DFT results

ordered In0.25Ga0.25Al0.5N (R-3m), (0001) in-plane biaxial strain of -1% | PBEsol on HSE06 bands with spin–orbit coupling | isotropically averaged electron mobility μe at 300 K 471.2 cm²/(V s) | mean μe in the strained plane at 300 K 434.2 cm²/(V s) | electron mobility perpendicular to the strained plane at 300 K 545.3 cm²/(V s) | Tr(μh)/3 at T = 300 K 27.72 cm²/(V s) | 300 K average hole mobility in the plane of the applied strain 31.02 cm²/(V s) | hole mobility perpendicular to the strained plane at 300 K 21.11 cm²/(V s)
BGaP2 (R3m), ε_[1-100] = +3%, uniaxial | PBEsol on HSE06 bands with spin–orbit coupling | isotropically averaged electron mobility μe at 300 K 399.6 cm²/(V s) | electron mobility along the stress direction at 300 K 498.7 cm²/(V s) | average μe perpendicular to the stress direction at T = 300 K 350.1 cm²/(V s) | Tr(μh)/3 at T = 300 K 719.9 cm²/(V s) | hole mobility parallel to the applied stress at 300 K 485.4 cm²/(V s)
Ga2InP3 (I-4m2), (001) in-plane biaxial strain of +1.5% | PBEsol on HSE06 bands with spin–orbit coupling | isotropically averaged electron mobility μe at 300 K 2105 cm²/(V s) | mean μe in the strained plane at 300 K 2297 cm²/(V s) | electron mobility perpendicular to the strained plane at 300 K 1720 cm²/(V s) | Tr(μh)/3 at T = 300 K 174.2 cm²/(V s) | 300 K average hole mobility in the plane of the applied strain 171.0 cm²/(V s) | hole mobility perpendicular to the strained plane at 300 K 180.6 cm²/(V s)
AlGa3N3P (R3m), (0001) in-plane biaxial strain of -1% | PBEsol on HSE06 bands with spin–orbit coupling | isotropically averaged electron mobility μe at 300 K 1154 cm²/(V s) | mean μe in the strained plane at 300 K 1095 cm²/(V s) | electron mobility perpendicular to the strained plane at 300 K 1273 cm²/(V s) | Tr(μh)/3 at T = 300 K 82.51 cm²/(V s) | 300 K average hole mobility in the plane of the applied strain 106.9 cm²/(V s) | hole mobility perpendicular to the strained plane at 300 K 33.74 cm²/(V s)
LiGaSe2 (P-4m2) | PBEsol on HSE06 bands with spin–orbit coupling | isotropically averaged electron mobility μe at 300 K 378.3 cm²/(V s) | μn (⊥ c, T = 300 K) 376.6 cm²/(V s) | 300 K electron mobility along the crystallographic c-axis 381.7 cm²/(V s) | Tr(μh)/3 at T = 300 K 40.06 cm²/(V s) | hole mobility within the (001) plane at 300 K 44.42 cm²/(V s) | hole mobility μh along [001] at 300 K 31.33 cm²/(V s)
As2Ga3P (P3m1), ε_[0001] = +1.5%, uniaxial | PBEsol on HSE06 bands with spin–orbit coupling | isotropically averaged electron mobility μe at 300 K 5524 cm²/(V s) | electron mobility along the stress direction at 300 K 5711 cm²/(V s) | average μe perpendicular to the stress direction at T = 300 K 5430 cm²/(V s) | Tr(μh)/3 at T = 300 K 636.9 cm²/(V s) | hole mobility parallel to the applied stress at 300 K 183.9 cm²/(V s) | average μh normal to the stress axis at 300 K 863.4 cm²/(V s)
GaN, (10-10) in-plane biaxial strain of +1% | PBEsol on HSE06 bands with spin–orbit coupling | isotropically averaged electron mobility μe at 300 K 1857 cm²/(V s) | mean μe in the strained plane at 300 K 1869 cm²/(V s) | electron mobility perpendicular to the strained plane at 300 K 1832 cm²/(V s) | Tr(μh)/3 at T = 300 K 105.9 cm²/(V s) | 300 K average hole mobility in the plane of the applied strain 55.35 cm²/(V s) | hole mobility perpendicular to the strained plane at 300 K 207.0 cm²/(V s) [experiment: unstrained GaN (wurtzite, P63mc): electron mobility = 1250 cm²/(V s), hole mobility = 30 cm²/(V s) (highest value)]
Li2SrGeS4 (I-42m) | PBEsol on HSE06 bands with spin–orbit coupling | isotropically averaged electron mobility μe at 300 K 67.49 cm²/(V s) | μn (⊥ c, T = 300 K) 67.18 cm²/(V s) | 300 K electron mobility along the crystallographic c-axis 68.12 cm²/(V s)
B3InN4 (P-43m) | PBEsol on HSE06 bands with spin–orbit coupling | isotropically averaged electron mobility μe at 300 K 78.92 cm²/(V s) | mean μe in the strained plane at 300 K 78.92 cm²/(V s) | electron mobility perpendicular to the strained plane at 300 K 78.92 cm²/(V s)
BGaNP (P3m1), P = 2 GPa | PBEsol on HSE06 bands with spin–orbit coupling | isotropically averaged electron mobility μe at 300 K 1086 cm²/(V s) | μn (⊥ c, T = 300 K) 939.3 cm²/(V s) | 300 K electron mobility along the crystallographic c-axis 1379 cm²/(V s) | Tr(μh)/3 at T = 300 K 218.2 cm²/(V s) | hole mobility within the (001) plane at 300 K 285.6 cm²/(V s) | hole mobility μh along [001] at 300 K 83.62 cm²/(V s)
Mg2STe (P3m1) | PBEsol on HSE06 bands with spin–orbit coupling | isotropically averaged electron mobility μe at 300 K 210.3 cm²/(V s) | μn (⊥ c, T = 300 K) 205.7 cm²/(V s) | 300 K electron mobility along the crystallographic c-axis 219.6 cm²/(V s) | mean μe in the strained plane at 300 K 205.7 cm²/(V s) | electron mobility perpendicular to the strained plane at 300 K 219.6 cm²/(V s) | Tr(μh)/3 at T = 300 K 34.38 cm²/(V s)
CsPZn (P63/mmc) | PBEsol on HSE06 bands with spin–orbit coupling | isotropically averaged electron mobility μe at 300 K 117.7 cm²/(V s) | μn (⊥ c, T = 300 K) 134.2 cm²/(V s) | 300 K electron mobility along the crystallographic c-axis 84.68 cm²/(V s) | Tr(μh)/3 at T = 300 K 42.64 cm²/(V s) | hole mobility within the (001) plane at 300 K 62.05 cm²/(V s) | hole mobility μh along [001] at 300 K 3.824 cm²/(V s)